Simulation summary

Sc5Ir4Pd (P4/mmm) by DFT (r2SCAN) -> Sc 3d orbital occupancy per atom 1.8, centre of gravity of the occupied Sc 3d states with respect to the Fermi energy -2.88 eV, Ir 5d orbital occupancy per atom 8.1, centre of gravity of the occupied Ir 5d states with respect to the Fermi energy -3.03 eV, Pd 4d orbital occupancy per atom 9.3, centre of gravity of the occupied Pd 4d states with respect to the Fermi energy -3.61 eV
Mn6Zr3P5 (#59) by DFT (r2SCAN) -> Zr 4d orbital occupancy per atom 3.2, centre of gravity of the occupied Zr 4d states with respect to the Fermi energy -2.80 eV, Mn 3d orbital occupancy per atom 5.9, centre of gravity of the occupied Mn 3d states with respect to the Fermi energy -2.45 eV, P 3p orbital occupancy per atom 3.8, centre of gravity of the occupied P 3p states with respect to the Fermi energy -4.79 eV
Hf4Ti2C3Sb3 (C2/c) by DFT (r2SCAN) -> Hf 5d orbital occupancy per atom 3.1, Ti 3d orbital occupancy per atom 2.8, centre of gravity of the occupied Ti 3d states with respect to the Fermi energy -2.44 eV, C 2p orbital occupancy per atom 3.4, centre of gravity of the occupied C 2p states with respect to the Fermi energy -3.71 eV, Sb 5s orbital occupancy per atom 1.6
AuAg3Ca4 (#25) by DFT (r2SCAN) -> Ag 4d orbital occupancy per atom 9.9, centre of gravity of the occupied Ag 4d states with respect to the Fermi energy -5.17 eV, Au 5d orbital occupancy per atom 9.9, centre of gravity of the occupied Au 5d states with respect to the Fermi energy -4.75 eV
TlV3O12Se2 (#173) by r2SCAN+rVV10 -> Se 4p orbital occupancy per atom 2.0, occupied Se 4p band centre relative to the VBM -4.80 eV, O 2p orbital occupancy per atom 4.8, occupied O 2p band centre relative to the VBM -2.56 eV
LaBi2Cu2O4S2 (I4/mmm) by r2SCAN+rVV10 -> Bi 6p orbital occupancy per atom 1.4, centre of gravity of the occupied Bi 6p states with respect to the Fermi energy -4.42 eV, Cu 3d orbital occupancy per atom 9.6, centre of gravity of the occupied Cu 3d states with respect to the Fermi energy -2.37 eV, O 2p orbital occupancy per atom 4.9, centre of gravity of the occupied O 2p states with respect to the Fermi energy -3.16 eV
Zn3CuY3 (#12) by DFT (r2SCAN) -> Y 4d orbital occupancy per atom 2.4, centre of gravity of the occupied Y 4d states with respect to the Fermi energy -1.61 eV, Cu 3d orbital occupancy per atom 9.7, centre of gravity of the occupied Cu 3d states with respect to the Fermi energy -3.18 eV, Zn 3d orbital occupancy per atom 9.9, centre of gravity of the occupied Zn 3d states with respect to the Fermi energy -7.30 eV
Pd8Sb2Se (#12) by DFT (r2SCAN) -> Se 4p orbital occupancy per atom 4.3, centre of gravity of the occupied Se 4p states with respect to the Fermi energy -5.46 eV
VFeLiSe3 (#11) by DFT (r2SCAN) -> Fe 3d orbital occupancy per atom 6.5, centre of gravity of the occupied Fe 3d states with respect to the Fermi energy -3.22 eV, V 3d orbital occupancy per atom 3.7, centre of gravity of the occupied V 3d states with respect to the Fermi energy -1.90 eV, Se 4p orbital occupancy per atom 4.7, centre of gravity of the occupied Se 4p states with respect to the Fermi energy -3.22 eV
CaMg6Ga2 (P4/mmm) by DFT (r2SCAN) -> Ga 4s orbital occupancy per atom 1.5, centre of gravity of the occupied Ga 4s states with respect to the Fermi energy -6.25 eV, Ga 4p orbital occupancy per atom 3.4, centre of gravity of the occupied Ga 4p states with respect to the Fermi energy -2.04 eV
SiPN3 (#4) by DFT (r2SCAN) -> Si 3p orbital occupancy per atom 1.2, occupied Si 3p band centre relative to the VBM -5.80 eV, P 3p orbital occupancy per atom 1.4, occupied P 3p band centre relative to the VBM -6.79 eV, N 2p orbital occupancy per atom 4.5, occupied N 2p band centre relative to the VBM -4.07 eV
Sn3InPd4Y2 (#115) by DFT (r2SCAN) -> In 5p orbital occupancy per atom 2.2, centre of gravity of the occupied In 5p states with respect to the Fermi energy -3.21 eV, Sn 5s orbital occupancy per atom 1.3, centre of gravity of the occupied Sn 5s states with respect to the Fermi energy -7.95 eV, Sn 5p orbital occupancy per atom 2.9, centre of gravity of the occupied Sn 5p states with respect to the Fermi energy -3.05 eV
Ba2Fe5Ge4 (P-1) by DFT (r2SCAN) -> Ba 5p orbital occupancy per atom 6.0, centre of gravity of the occupied Ba 5p states with respect to the Fermi energy -13.70 eV, Fe 3d orbital occupancy per atom 6.7, centre of gravity of the occupied Fe 3d states with respect to the Fermi energy -2.73 eV, Ge 4s orbital occupancy per atom 1.6, centre of gravity of the occupied Ge 4s states with respect to the Fermi energy -8.55 eV
RbC6HO4Cl2·2H2O (#14) by r2SCAN+rVV10 -> O 2p orbital occupancy per atom 4.7, occupied O 2p band centre relative to the VBM -4.41 eV, Cl 3p orbital occupancy per atom 5.0, occupied Cl 3p band centre relative to the VBM -3.66 eV
PtRh2Mg3GdLa2 (#38) by DFT (r2SCAN) -> La 5d orbital occupancy per atom 2.4, centre of gravity of the occupied La 5d states with respect to the Fermi energy -2.20 eV, La 4f orbital occupancy per atom 0.2, centre of gravity of the occupied La 4f states with respect to the Fermi energy -1.78 eV, Gd 5d orbital occupancy per atom 2.2, centre of gravity of the occupied Gd 5d states with respect to the Fermi energy -2.18 eV
VCuRb2I6 (#5) by r2SCAN+U+rVV10 -> I 5p orbital occupancy per atom 5.5, occupied I 5p band centre relative to the VBM -2.19 eV
Ga2Pd5 (#62) by DFT (r2SCAN) -> Pd 4d orbital occupancy per atom 9.3, centre of gravity of the occupied Pd 4d states with respect to the Fermi energy -2.94 eV, Ga 4s orbital occupancy per atom 1.2, centre of gravity of the occupied Ga 4s states with respect to the Fermi energy -6.95 eV, Ga 4p orbital occupancy per atom 2.0, centre of gravity of the occupied Ga 4p states with respect to the Fermi energy -3.97 eV
MnP4O12 (P21) by r2SCAN+U -> Mn 3d orbital occupancy per atom 4.7, occupied Mn 3d band centre relative to the VBM -4.77 eV, P 3p orbital occupancy per atom 1.1, occupied P 3p band centre relative to the VBM -6.13 eV, O 2p orbital occupancy per atom 4.9, occupied O 2p band centre relative to the VBM -3.52 eV
OsNbTe4 (#31) by r2SCAN+rVV10 -> Os 5d orbital occupancy per atom 7.1, centre of gravity of the occupied Os 5d states with respect to the Fermi energy -2.74 eV, Nb 4d orbital occupancy per atom 4.3, centre of gravity of the occupied Nb 4d states with respect to the Fermi energy -2.54 eV, Te 5s orbital occupancy per atom 1.8, centre of gravity of the occupied Te 5s states with respect to the Fermi energy -11.41 eV
In9Pt4Sc11 (#65) by DFT (r2SCAN) -> In 5p orbital occupancy per atom 2.5, centre of gravity of the occupied In 5p states with respect to the Fermi energy -2.69 eV
Sn3Ir2RhY3 (#189) by DFT (r2SCAN) -> Sn 5s orbital occupancy per atom 1.3, centre of gravity of the occupied Sn 5s states with respect to the Fermi energy -7.86 eV, Sn 5p orbital occupancy per atom 2.8, centre of gravity of the occupied Sn 5p states with respect to the Fermi energy -2.97 eV
AuPd5As2 (#71) by DFT (r2SCAN) -> Pd 4d orbital occupancy per atom 9.2, centre of gravity of the occupied Pd 4d states with respect to the Fermi energy -3.05 eV, Au 5d orbital occupancy per atom 9.8, centre of gravity of the occupied Au 5d states with respect to the Fermi energy -3.79 eV, As 4s orbital occupancy per atom 1.6, centre of gravity of the occupied As 4s states with respect to the Fermi energy -12.02 eV
C13H12AgN3O3 (#2) by r2SCAN+rVV10 -> Ag 4d orbital occupancy per atom 9.9, occupied Ag 4d band centre relative to the VBM -1.50 eV, C 2p orbital occupancy per atom 2.6, occupied C 2p band centre relative to the VBM -5.69 eV, O 2p orbital occupancy per atom 4.7, occupied O 2p band centre relative to the VBM -3.55 eV
La6C2N (#12) by r2SCAN+rVV10 -> La 5d orbital occupancy per atom 2.0, centre of gravity of the occupied La 5d states with respect to the Fermi energy -1.74 eV, La 4f orbital occupancy per atom 0.2, centre of gravity of the occupied La 4f states with respect to the Fermi energy -1.83 eV, C 2p orbital occupancy per atom 2.9, centre of gravity of the occupied C 2p states with respect to the Fermi energy -1.97 eV